ωB97X-D3(BJ) gives gaseous RuH2(CO)⁺ (doublet, rearranged, cation of: carbonyldihydridoruthenium) (remark: a ground state's spin is unsure) a Ru Hirshfeld charge of 0.73 e, a charge on each hydrogen atom by Hirshfeld partitioning of 0.07 e, a Hirshfeld spin population on the Ru atom of 0.98 and a Hirshfeld spin population per H atom of 0.01.
ωB97M-V//ωB97X-D3(BJ) gives the gas-phase dissociation n-C6H14 → CH3CH2CHCH2CH2CH3 + H (parent molecule: hexane) (remark: not checked against measurements) a bond dissociation energy at 0 K of 4.17 eV.
transition-state theory on optB88-vdW//r2SCAN+rVV10 gives PH3 adsorbed on methyl-terminated amorphous SiO$_{2}$ with residual OH (2.8 Si-CH$_{3}$ and 1.4 OH per nm²), a model of SiOCH (1.45 nm² cell, gas at 10 Pa) (remark: not checked against measurements; one patch of a glass that a learned potential made; the slab may have a lower form) a base-10 logarithm of the equilibrium fractional coverage of the intact adsorbate at 250 °C, without reactions of -6.1.
r2SCAN-D4//ωB97X-D3(BJ) predicts that the gas-phase ion-pair formation e⁻ + RhH(chd) → RhH⁻ + chd⁺ + e⁻ (chd: 1,3-cyclohexadiene) (remark: not checked against measurements; the double hybrid and the other functionals disagree) has a thermochemical threshold at 0 K of 9.15 eV.
transition-state theory on r2SCAN+rVV10 predicts that the reaction HfCl4 → HfCl3* + Cl* at a full inhibitor layer of acetylacetone (enol) (bound by Hacac → C5H7O2* + ½ H2; 2.7 per nm²) on bare Co(0001) (1.47 nm² cell, gas at 10 Pa) (remark: not checked against measurements; from a constrained structure, not a true saddle; the inhibitors move aside, over an unknown barrier; the product can fall back, so it assumes a further step that takes 1 s; the top may be a constrained point on the way into the layer; with estimated vibrations) has a log10 of the net rate per site in s⁻¹ at 150 °C, ignoring competing reactions of -5.1, a log10 of the net rate per site in s⁻¹ at 250 °C, ignoring competing reactions of -6.5 and a log10 of the net rate per site in s⁻¹ at 350 °C, ignoring competing reactions of -7.5.
CCSD(T)//ωB97X-D3(BJ) predicts that the gas-phase dissociative ionization e⁻ + Hf(OEt) → Hf + OEt⁺ (rearranged) + 2 e⁻ (remark: not checked against measurements; an atom's spin-orbit lowering may be too small) has a thermochemical threshold at 0 K of 11.65 eV.
PBE0-D3(BJ)//ωB97X-D3(BJ) gives gaseous Pt(CO)2(CNMe) (name: dicarbonyl(methyl isocyanide)platinum) (remark: not checked against measurements) a vertical ionization potential of 8.27 eV, an adiabatic IE of 7.47 eV, a vertical electron affinity (VEA) of 0.50 eV, an electron affinity E(optimized neutral) − E(optimized anion) of 0.91 eV and a vertical photodetachment energy of the anion of 1.43 eV.
HSE06 (partly with r2SCAN force constants) + T-matrix and Boltzmann transport predicts that Ag on Al's site in alpha-Al2O3 (R-3c) (charge -2, Ag relaxed off the site, no free-carrier scattering, 1e20 defects/cm³, averaged over directions) (remark: the same calculation in r2SCAN missed its lab check on dopants that give free carriers; the defect's scattering is probably a little low; may not be converged in the phonon mesh) has a κ$_{L}$ at 200 K of 37.6 W/mK, a κ$_{L}$ at 400 K of 19.0 W/mK and a κ$_{L}$ at 600 K of 13.4 W/mK.